{"compound": "rhombohedral NiIrGe2Si2", "space_group": "R-3m, no. 166", "method": "MACE-MPA-0 (machine-learned potential)", "incompressibility [GPa]": 154}